Calculated properties

RPBE on r²SCAN geometries predicts that vacancy-mediated migration of Cd in RuAl intermetallic [Pm$\bar{3}$m] (on the Ru sublattice, in a pair with one Ru vacancy) (remark: not checked against measurements; an upper bound; activation energies built on it missed their lab check) has a migration barrier in all three dimensions of 2.23 eV and an E$_{saddle}$,max (solute hops) − E$_{min}$ (solute–vacancy pair) of 1.52 eV.
r²SCAN+rVV10 predicts that the band of the antisymmetric C-H stretch of CH3 bonded to Ga (4 modes per cell) at the reacting site before the step O-GaMe2* + H2O → O-GaMe(OH)* + CH4 (earlier: GaMe3 binds at O-H and loses Me as CH4) on a-InGaZnO$_4$ with 6.9 surface OH sites per nm² (slab model with a cell area of 1.2 nm²) (remark: not checked against measurements; one small patch, and a learned potential made the glass) has an infrared intensity I$_⊥$ (per cell, field perpendicular to the surface plane) of 20 km/mol.
DD-PBE0 on HSE06 geometries gives Si replacing Hf next to Ti replacing Hf in hafnium oxide (HfO$_2$) [Pca2$_1$] (charge -3, spin 3/2, about C1 symmetry, nucleus: O with 1 Si at 1.68 Å and 2 Hf at 2.17 to 2.22 Å, 3.65 Å from the atom with the most spin) (remark: a state with opposed spins is lower; the ground state is unsure; the electron may be partly the host's own; the sign means little, as η is near 1) a ¹⁷O NQCC of 3.11 MHz.
rev-vdW-DF2 predicts that the decomposition of adsorbed SiClN(CH$_3$)$_2$ to adsorbed SiN(CH$_3$)$_2$ and adsorbed Cl on silicon-terminated HfSi(210) (indexed with b < c < a) (remark: not checked against measurements) has an energy change of the surface reaction, each species adsorbed on its own of -0.32 eV.
rev-vdW-DF2 predicts that CH2CH2I adsorbed on Ru(0001) precovered with 2.9 PF3 per nm² (1.02 nm² cell) (remark: this method missed its lab check on clean surfaces; an adsorbed state may be short-lived) has a reaction energy to form it from the gases CH$_4$, HI and H$_2$ of 0.17 eV.
RPBE ΔSCF on r²SCAN+rVV10 geometries predicts that a Si atom (in C2H7NSi; bonded to H and N, and to O and Ir of the surface) of reacted SiH3(NMe2) (split into C2H7NSi (on Ir and O), H (on Ir) and OH (with O from the slab, with no bond to the surface)) on O-covered Ir(111) (0.25 ML, fcc sites, 2×2) (surface coverage 0.98 nm⁻²) (remark: its lab check passed, but had no case like this; other products may be lower) has a Si 2p3/2 BE (vs. E$_F$, one-point calibration to experiment) of 100.29 eV.
ωB97X-D3(BJ) predicts that the reactant complex of the gas-phase protolysis TaH2(CH3O)Cp2 + CH3OH → TaH(CH3O)2Cp2 + H2 (multiplicity = 1) has an internuclear distance R(H–H) of the bond created by the reaction of 3.95 Å and a Mayer bond index for the H-H bond formed by the reaction of 0.00.
PBEsol ΔSCF on HSE06 geometries gives a C atom (bonded to 1 C at 1.58 Å and 3 Si at 1.89 to 1.96 Å; 1.7 Å from the defect's centre; 3.7 Å into the 4H-SiC from the interface) at a Si vacancy (charge -1; spin moment 1 μB; 2.2 Å into the 4H-SiC from the interface) in a stack of heterostructure of SiO$_2$ on 4H-SiC with (11$\bar{2}$0) substrate orientation (remark: atoms' shifts narrowly missed their lab check; one small model of the interface; includes a wider rearrangement of the stack; atoms move off their sites) a contribution of initial-state effects to the carbon 1s XPS shift compared with the same atom without the defect of 0.60 eV and a final-state contribution to the C 1s core-level shift relative to the same atom without the defect of -0.31 eV.
r²SCAN+rVV10//rev-vdW-DF2 predicts that the reaction MoCp2Cl2* → Mo(cyclo[CCHCHCHCH])CpCl2* + H* on Mo(110) precovered with 11.4 O per nm² (1.75 nm² cell) (remark: the same calculation in rev-vdW-DF2 missed its lab check on clean surfaces' barriers; the layer has a lower arrangement that the search missed; the layer rearranges into a higher form than its reference, and a lower one may exist; it binds differently on the clean surface) has a difference in gas-referenced transition-state energy between the covered and clean surfaces (covered − clean) of 1.29 eV.
hybrid DFT (HSE06) gives Zn replacing Sn in cassiterite (SnO$_2$) (charge 0, spin 1, about C2v symmetry, nucleus: O with 2 Sn at 2.14 to 2.16 Å and 1 Zn at 2.32 Å, with the most spin, mean of 2 alike) (remark: a lower, rearranged state exists) a smallest-magnitude principal value of the ¹⁷O hyperfine tensor of 41.0 MHz, an oxygen-17 hyperfine interaction tensor eigenvalue with the middle absolute value of 42.1 MHz, an oxygen-17 hyperfine interaction tensor eigenvalue farthest from zero of -159 MHz and a core contribution to the ¹⁷O Fermi contact term of 57.6 MHz.
PBEsol on r²SCAN+rVV10 geometries predicts that an isolated slab with 6 metal-atom layers built from bulk P42/nmc ZrO$_2$ in the (110) orientation (orientation given for a 3.6 × 3.6 × 5.2 Å bulk cell, each surface carrying 2 adsorbed HCl per 26 Å²) (remark: not checked against measurements; the bare film is only metastable; it may have no barrier to the lower form; only metastable) has a mean HCl uptake energy per molecule, relative to the adsorbate-free film (negative if downhill) of -1.525 eV.
DFT (r2SCAN) gives O on C's site next to Ti on Si's site in 4H-SiC [P63mc] (4H polytype, charge -1, Cs symmetry, atom: the defect's O, with 2 Si and 1 Ti as neighbours) an ω$_E$ (stiffest axis, all other atoms clamped) of 763 1/cm, a second-highest vibrational wavenumber from the single-atom partial Hessian (all other atoms frozen) of 564 1/cm and an Einstein-oscillator wavenumber ν̃_E for one atom vibrating along its axis of smallest force constant in an otherwise rigid lattice of 324 1/cm.
r²SCAN+rVV10 on rescaled r²SCAN geometries predicts that C trapped at a vacancy of Ti in Ti2AlN [P63/mmc] (C next to 3 Al and 3 Ti, including the vacancy's formation, C taken from CH4 with release of H2, removed Ti referred to the pure element) (remark: not checked against measurements; a site further from the vacancy may bind it more) has a solution energy E$_{sol}$ excluding zero-point energy of 6.04 eV and an energy of dissolution (r2SCAN ZPVE included) of 5.47 eV.
HSE06 on r²SCAN geometries gives a Ga atom (bonded to 4 O; 2.40 Å from the defect) at interstitial H (charge -1; as a hydroxyl; nearest metals Ga at 2.4 Å, Ga at 2.6 Å, Ga at 2.6 Å, In at 2.7 Å and In at 3.4 Å) in amorphous In-Ga oxide (In:Ga = 1:1) (remark: such values missed their lab check; a learned potential made the glass; metals trap two of the electrons, and in HSE06 such forms are almost never as stable as charge +1) a nuclear quadrupole coupling constant C_Q of ⁷¹Ga of 12.8 MHz.
RPBE//r²SCAN+rVV10 predicts that the reaction Zn(CH3COO)* + F* + CH3COOH(g) → Zn(CH3COO)2* + HF(g) at a top Zn atom (originally bonded to 5 F) on (110) ZnF$_2$ (in-plane supercell area: 1.65 nm2) (remark: not checked against measurements; a state may be metastable) has a reaction energy of the ligand's uptake of 0.62 eV.
DD-r²SCAN predicts that Ti replacing Si next to interstitial H in beta-Si$_3$N$_4$ (μ$_{tot}$(q = +1) = 0 μB, μ$_{tot}$(q = 0) = 1 μB, q = 0 in a metastable atomic configuration) (remark: such values missed their lab check) has a vertical emission energy for radiative capture of an electron by the defect in charge state +1 of 2.94 eV, a vertical photoionisation energy for electron release from charge state 0 of 4.64 eV, a vertical emission energy for radiative capture of a hole by the defect in charge state 0 of 2.31 eV and a vertical optical transition energy for hole ionization at q = +1 of 4.01 eV.
r²SCAN+rVV10 predicts that the band of the O-H stretch of hydrogen-bonded OH bonded to Si (the 2nd highest in wavenumber of 3 such; one mode per cell) at the reacting site after the step O-SiMe3* + Sn(NMe2)4 → O-Sn(NMe2)3* + SiMe3(NMe2) (earlier: SiMe3(NMe2) binds at O-H and loses NMe2 as HNMe2) on SiO$_2$(101) (α-cristobalite, 4.9 single silanols/nm²) (slab model with a cell area of 1.6 nm²) (remark: the product may have lower forms) has a d$_{avg}$ of the bonds involved in the stretching mode of 0.989 Å, a Cartesian force constant of the bonded pair projected onto the bond axis of 36.9 eV/Å² and a hydrogen-to-nitrogen distance in the hydrogen bond of 1.86 Å.
r²SCAN+rVV10 predicts that SrZrO$_3$ (perovskite, 8 f.u. cell, 6 Sn in place of Zr) (single quasi-random supercell, zero stress) (remark: not checked against measurements) has a relative energy ΔE referenced to 0.25 perovskite SrZrO$_3$ and 0.75 perovskite SrSnO$_3$ of -28.3 meV per formula unit.
PBEsol ΔSCF on r²SCAN+rVV10 geometries predicts that a surface Ti atom (bonded to 5 N, and to C of the adsorbate; 0.2 Å above the adsorbate-free surface's top heavy atom) beside the adsorbed product of the step InMe3 → InMe2* + Me* on TiN(100) (clean surface) (surface coverage 0.86 nm⁻²) (remark: its lab check passed, but had no case like this; its calibration, in a metal, may not carry over; the product may have lower forms) has a Ti 2p3/2 BE (vs. E$_F$, one-point calibration to experiment) of 455.03 eV.
r²SCAN+rVV10 gives zinc blende ZnS doped with 50% Mg on the cation sites (stress-free, Zn$_{24}$Mg$_{24}$S$_{48}$ SQS supercell, one configuration) (remark: not checked against measurements) a unit-cell parameter a of 5.508 Å.
hybrid DFT (HSE06) gives interstitial Ar in tetragonal perovskite BaTiO$_3$ (remark: the perfect host is probably unstable at 0 K; the guest may have taken a host atom's site) a nearest-neighbor Ar-O distance (charge state +2) of 2.32 Å and a nearest-neighbor Ar-O distance (charge state 0) of 2.45 Å.
transition-state theory on HSE06-D3(BJ)//r²SCAN+rVV10 with a ωB97M-V cluster correction gives the reaction Si-H* + Ti(NMe2)4 → Si-NMe2* + TiH(NMe2)3 (ligand's swap with surface hydrogen) on Si(100)-(2×1), with one H on each dimer atom (1.18 nm² cell) (remark: not checked against measurements; the products lie above the transition state) a decadic logarithm of the unimolecular rate constant (s⁻¹) for reaction of the adsorbed complex at 100 °C of -0.8, a decadic logarithm of the unimolecular rate constant (s⁻¹) for reaction of the adsorbed complex at 200 °C of 1.9, a decadic logarithm of the unimolecular rate constant (s⁻¹) for reaction of the adsorbed complex at 300 °C of 3.7 and a decadic logarithm of the unimolecular rate constant (s⁻¹) for reaction of the adsorbed complex at 400 °C of 5.0.
DFT (r2SCAN) predicts that an H atom (neighbours Zn at 1.75 Å (which has 4 O), In at 2.02 Å (5 O), In at 2.11 Å (4 O); nearest O at 2.53 and 2.64 Å) at interstitial H (charge -1; as H on metal; nearest metals Zn at 1.8 Å, In at 2.0 Å, In at 2.1 Å, Zn at 2.9 Å and Zn at 2.9 Å) in amorphous In-Zn-O with In:Zn = 1:2 (remark: such values missed their lab check, which had only other elements; a learned potential made the glass; usually not the lowest form at this charge; includes a lasting rearrangement of the glass) has a NQCC C_Q for ²H of -0.036 MHz and an EFG tensor asymmetry of 0.36.
hybrid DFT (HSE06) gives As on Ge's site next to Bi on Ge's site in diamond-cubic Ge [Fd-3m] (net spin 0 μB at charge +2 and 1 μB at charge +1) (remark: one charge is never the lowest (negative U); the pair isn't bound at some charges) a mass-weighted displacement ΔQ between charge states +2 and +1 of 2.69 amu^½ Å and a max. atomic displacement, +2/+1 of 0.18 Å.